Computed values

HSE06 gives the beryllium–titanium complex (BeSi–TiSi) in 4H-silicon carbide (4H polytype, charge -1, spin 1/2, on the hexagonal site of Si and the quasi-cubic site of Si, about C1 symmetry, nucleus: Si with 4 C at 1.86 to 1.90 Å, 1.86 Å from the atom with the most spin, the 2nd highest in isotropic coupling's size of 3 such) (remark: the isotropic part lacks core polarization) an isotropic ²⁹Si hyperfine coupling a of 26.1 MHz and an axial ²⁹Si hyperfine coupling b (A∥ = a + 2b) of 0.71 MHz.